First-principles data

1. SrGe2VO7 (C2, #5): r²SCAN+U minimum germanium–oxygen bond distance d_min 1.72 Å, minimum vanadium–oxygen bond distance d_min 1.83 Å, minimum strontium–oxygen bond distance d_min 2.39 Å
2. GaAl2Sb3 (Cc, #9): r²SCAN+rVV10 minimum gallium–antimony bond distance d_min 2.65 Å, minimum aluminum–antimony bond distance d_min 2.66 Å